InGaZnO4 in P2/m, In-on-Zn antisite (In_Zn), host with row-type Ga–Zn order, defect in charge state q = +1 by DFT (r2SCAN) => 2-atom average of the Zn net atomic charge (Bader) at 3.4 Å from the defect center 1.33 e, net atomic charge from Bader analysis for one In atom 3.6 Å from the center of the defect 1.94 e
elementary step CH3N* → CH2N* + H* on the Ni-terminated (100) surface of δ-Ni2Si (axes b < a < c) by harmonic transition-state theory on RPBE//rev-vdW-DF2 => decadic logarithm of the forward rate coefficient in s⁻¹ at 200 °C 5.1, decadic logarithm of the forward rate coefficient in s⁻¹ at 300 °C 6.4, decadic logarithm of the forward rate coefficient in s⁻¹ at 400 °C 7.4, log10 of the backward rate constant in site⁻¹ s⁻¹ at 300 °C and unit coverages 7.4
aqueous [Fe(C3H4N2)(H2O)5]²⁺, octahedral, quintet, ligand bound by 1 ring N, protonated at ring N; ligand, in any protonation state: imidazole by ωB97M-V/SMD//B3LYP-D4 with no outer waters => IAO charge on Fe 1.43 e, intrinsic atomic orbital charge on the imidazole ligand 0.14 e, average IAO charge per water ligand 0.09 e, IAO charge on the most positive H 0.434 e, spin population on Fe 3.79
amorphous Ta2O5 film surface with an areal OH density of 4.7/nm², reaction O-[C4H12NSi]* + Ru(EtCp)2 → O-Ru(EtCp)* + [C4H12NSi]EtCp (Ru(EtCp)2 = bis(ethylcyclopentadienyl)ruthenium) at a full inhibitor layer of bis(dimethylamino)dimethylsilane (bound by SiMe2(NMe2)2 + H* → SiC4H12N* + C2H7N; 3.1 per nm²), less one molecule per cell,, 1.27 nm² periodic slab, gas held at 10 Pa by transition-state theory on r2SCAN+rVV10 (remark: not checked against measurements; from a constrained structure, not a true saddle; one patch of a glass that a learned potential made; the slab has a lower form; with estimated vibrations) => log10 of the prefactor of the reaction from the adsorbed state in s⁻¹ at 250 °C 12.0, log10 of the rate constant from the adsorbed state in s⁻¹ at 250 °C -35.7
single Cu atom on free-standing graphene with a C monovacancy whose 3 edge atoms are substituted by N by r2SCAN+rVV10 (remark: this method missed its lab check) => binding energy at the global-minimum site with respect to the free atom, positive if bound 3.65 eV, energy of the transition state for crossing the sheet, with the free atom as zero -2.59 eV, adsorption energy at the most stable site relative to bulk Cu, negative if more stable than the bulk 0.48 eV, E_f of the penetration transition state (μ_Cu = bulk Cu) 1.54 eV, most favourable site energy, adatom on the perfect sheet taken as zero -3.03 eV, transition-state energy for passing through the sheet, relative to an adatom on the pristine sheet -1.97 eV
the gas-phase ion-pair formation e⁻ + SiH2(NHtBu) → SiH(NHtBu)⁺ + H⁻ + e⁻ by r2SCAN-D4//ωB97X-D3(BJ) (remark: not checked against measurements) => thermochemical threshold at 0 K 9.33 eV
lead solute at the Σ7 CSL symmetric tilt boundary (321)[-111] in fcc aluminum, solute on the Al site 1.8 Å away from the interface plane, boundary area of 1.19 nm² per solute atom by DFT (r2SCAN) (remark: this method missed its lab check; the solute relaxes over 1 Å off that site) => energy change on moving the solute from a substitutional site in bulk Al to the segregation site -0.85 eV
MoO((CH3)3CN)* → MoO* + (CH3)3CN* on the Mo(110) surface by harmonic transition-state theory on r2SCAN+rVV10//rev-vdW-DF2 (remark: the same calculation in rev-vdW-DF2 missed its lab check on barriers; no saddle, and the path may rise further) => log10 of the backward rate constant in site⁻¹ s⁻¹ at 300 °C and unit coverages 10.5
bare W(110), surface W atom (bonded to 10 W, and to Si and Cl of the adsorbate; 0.1 Å above the adsorbate-free surface's top heavy atom; one of 2 alike) beside reacted SiHCl3 (split into Cl2HSi (on W) and Cl (on W)), coverage 0.88 per nm² by PBEsol ΔSCF on r2SCAN+rVV10 geometries (remark: its lab check passed, but had no case like this; other products may be lower) => W 4f7/2 core-level binding energy relative to E_F (calibrated against one experimental peak) 31.21 eV, tungsten 4f7/2 core-electron binding energy shift (ΔCEBE) from the same level in the substrate -0.18 eV
model SiOCH: methylated a-SiO2, 2.8 Si-CH3 nm⁻², 1.4 OH nm⁻², reaction O-H* + RuO4 → O-RuO3(OH)*, cell footprint 1.45 nm² by rev-vdW-DF2//r2SCAN+rVV10 (remark: r2SCAN+rVV10 missed its lab check on barriers; a lower, reacted state exists; one patch of a glass that a learned potential made; the slab may have a lower form) => E_a from the adsorbed state 1.31 eV
gaseous SiMe3(CF3), name: trimethyl(trifluoromethyl)silane by B2GP-PLYP-D3(BJ)//ωB97X-D3(BJ) (remark: not checked against measurements) => vertical IE 11.18 eV, adiabatic ionization energy 9.76 eV
single Mo atom on freestanding 1T-TiS2 monolayer with two S vacancies at nearest sites on opposite faces, at its adsorption site by r2SCAN+rVV10 (remark: this method missed its lab check) => vertical distance from the sheet midplane 1.85 Å
gas-phase dissociative electron attachment e⁻ + SnMe3(OCH2CF3) → SnMe3 + OCH2CF3⁻ by PBE0-D3(BJ)//ωB97X-D3(BJ) (remark: not checked against measurements) => thermochemical threshold at 0 K 1.22 eV
transformation of surface-bound MoO(NH2)(OH) into surface-bound MoO(H2O)(NH) on the Mo/N-terminated (001) facet of β-phase Mo2N by optB88-vdW//rev-vdW-DF2 (remark: the same calculation in rev-vdW-DF2 missed its lab check) => transition-state energy relative to the adsorbed reactant 1.36 eV
rutile TiO2, (110) film at +1% biaxial strain, space group Imma, the ideal rutile cell's axes a ≤ b by DFT-PBEsol (remark: the same calculation in PBEsol on the r2SCAN+rVV10 structure missed its lab check) => a-axis high-frequency permittivity ε_∞ 7.13, high-frequency relative permittivity ε_∞ in the b direction 7.13, c-axis electronic dielectric constant 8.68
gas-phase oxidative addition MoCp(CO)(NO) + SiH2Cl2 → MoH(SiHCl2)Cp(CO)(NO) by ωB97X-V => Mo partial charge in the first reactant (Hirshfeld scheme) 0.43 e
intermediate in the aqueous cleavage of the Ge-S bond of Ge(OH)3-SGeH3 (a cluster model of sulfur-passivated germanium) by HF, 3 further explicit waters, etchant at 1 mol/L, associative path; at this point: adduct by B3LYP-D4/C-PCM => Ge-S bond distance (bond to the leaving group) 2.225 Å, interatomic distance between Ge and F in the new bond 1.866 Å, angle of the new bond relative to the bond to the leaving group 92 deg
Si2H6/fluorinated m-ZrO2(-111) (18.0 F nm⁻²), 0.75 intact molecules per nm² by r2SCAN+rVV10 (remark: not checked against measurements; the surface is metastable, as it has a lower form) => adsorption energy, defined as E(adsorbate/surface) − E(surface) − E(free adsorbate) -0.42 eV
clean Ge(100)-p(2×2) with buckled dimers, reaction SiH3Me → SiH2Me* + H* (SiH3Me = methylsilane), cell footprint 1.28 nm² by HSE06-D3(BJ)//r2SCAN+rVV10 (remark: not checked against measurements) => energy of the adsorbed products relative to the separated reactants -1.70 eV
reaction [YF5(H2O)]²⁻ + F⁻ ⇌ [YF6]³⁻ + H2O in aqueous solution by PBE0-D3(BJ)/SMD//B3LYP-D4 with 12 explicit outer waters (remark: the same calculation in ωB97M-V/SMD missed its lab check; the method's mean absolute error on like measurements is 2.2 log units) => log K for binding at 25 °C 0.6
a-InGaO (In:Ga = 1:5), O atom (bonded to 3 Ga at 1.86 to 1.90 Å), melt-quench model no. 2, without defects by HSE06 on r2SCAN geometries (remark: such values missed their lab check; a learned potential made the glass) => C_Q (e²qQ/h) of ¹⁷O 4.91 MHz
bixbyite In2O3 in Ia-3, Al on In's site, on the In site with 6 O neighbours at a mean 2.18 Å, net spin 1 μB at charge +1 and 0 μB at charge 0, in a metastable form at charge +1 by DD-r2SCAN (remark: the host also self-traps holes; from an extrapolated curve; such barriers missed their lab check, and real ones can be far lower) => classical hole-capture energy barrier from the crossing of the configuration-coordinate curves, initial charge 0 0.00 eV, E_b (Marcus), hole capture, q = 0 0.02 eV
CuAu-I Ga0.5Al0.5As, Pt-for-Ga substitution (Pt_Ga), ordered alloy, elemental reference states for all atomic chemical potentials by r2SCAN with HSE06 band edges (remark: not checked against measurements) => ΔH_f (E_F = E_VBM + E_g/2) 2.16 eV, energetically most favorable charge state, Fermi level halfway between VBM and CBM -1 e
HfF4(100), reaction HfH2* + F* + H2(g) → HfH3* + HF(g) at a top Hf atom (originally bonded to 6 F), 1.52 nm² cell by ωB97M-V//r2SCAN+rVV10 (remark: not checked against measurements) => ΔE_rxn for the ligand-uptake step 2.17 eV
clean Cu(111) surface, reaction Ru(tmm)(CO)3 → Ru(tmm)(CO)2* + CO* (Ru(tmm)(CO)3 = tricarbonyl(trimethylenemethane)ruthenium) at a full inhibitor layer of 1-hexyne (bound by BuCCH → C6H9* + ½ H2; 6.1 per nm²), less one molecule per cell,, cell footprint 1.48 nm² by optB88-vdW//r2SCAN+rVV10 (remark: not checked against measurements; the inhibitors move aside, over an unknown barrier) => energy of the adsorbed products relative to the separated reactants 0.31 eV
hcp Ru (10-11)[1-210] symmetric tilt grain boundary containing B, lowest-energy interstitial site, one solute atom per 0.66 nm² by DFT (r2SCAN) (remark: this method missed its lab check) => segregation energy relative to an interstitial site in bulk Ru (negative = favorable segregation) -0.52 eV
the reaction CHOH* → COH* + H* on Ni(111) by harmonic transition-state theory on r2SCAN+rVV10//rev-vdW-DF2 (remark: the same calculation in rev-vdW-DF2 missed its lab check on barriers) => decadic logarithm of the forward rate coefficient in s⁻¹ at 200 °C 12.5, decadic logarithm of the forward rate coefficient in s⁻¹ at 300 °C 12.6, decadic logarithm of the forward rate coefficient in s⁻¹ at 400 °C 12.7, log10 of the backward rate constant in site⁻¹ s⁻¹ at 300 °C and unit coverages 5.8
wurtzite Al0.75Sc0.25N doped with Be on 6.25% of cation sites and charge-compensated by vacancies on 2.08% of the N sites, stress-free, Al33Sc12Be3N47 SQS supercell, one configuration, monodomain by DFT (LDA) (remark: not checked against measurements) => second-order elastic constant C11 301 GPa, second-order elastic constant C12 143 GPa, second-order elastic constant C13 128 GPa, second-order elastic constant C33 226 GPa, second-order elastic constant C44 92 GPa
amorphous Si3N4 surface with 4.3 NH2 nm⁻² and 4.3 NH nm⁻², reaction N-H* + Hf(NEtMe)4 → N-Hf(NEtMe)3* + HNEtMe (Hf(NEtMe)4 = tetrakis(ethylmethylamido)hafnium) at a full inhibitor layer of acetic acid (bound by AcOH + NH2* → C2H3O2* + NH3; 4.3 per nm²), cell footprint 1.16 nm² by r2SCAN+rVV10 (remark: not checked against measurements; its edge-sharing tetrahedra may be unusually reactive; one patch of a glass that a learned potential made; the slab has a lower form) => apparent barrier (transition state vs. separated reactants) 0.85 eV, transition-state energy difference between the inhibited and uninhibited surfaces (inhibited − uninhibited, each at its best site) 1.61 eV, energy of the adsorbed products relative to the separated reactants 0.36 eV, overall energy change of reaction from isolated reactants to isolated products -0.32 eV
gas-phase dissociative ionization e⁻ + Si(iPr)Cl2 → Si(iPr)Cl⁺ + Cl + 2 e⁻ by PBE0-D3(BJ)//ωB97X-D3(BJ) (remark: not checked against measurements) => thermochemical threshold at 0 K 11.57 eV
amorphous In-Ga oxide (In:Ga = 3:1), Ga atom (bonded to 4 O; 2.49 Å from the defect) at interstitial H (charge +1; as a hydroxyl; nearest metals Ga at 2.4 Å, In at 2.5 Å, Ga at 2.5 Å, In at 2.5 Å and In at 2.6 Å) by LAK on r2SCAN geometries (remark: such values missed their lab check; a learned potential made the glass; the structure isn't a minimum in HSE06; the sign means little, as η is near 1) => ⁷¹Ga quadrupole coupling C_Q (eQV_zz/h) 7.9 MHz
clean Co(0001) surface, bis(cyclopentadienyl)cobalt adsorbed on a full inhibitor layer of bis(dimethylamino)dimethylsilane (bound by SiMe2(NMe2)2 → SiC6H17N2* + ½ H2; 0.7 per nm²), 1.47 nm² periodic slab, gas held at 10 Pa by transition-state theory on optB88-vdW//r2SCAN+rVV10 (remark: not checked against measurements; with estimated vibrations) => log10 θ_mol,eq (fractional, non-reactive) at 250 °C -1.9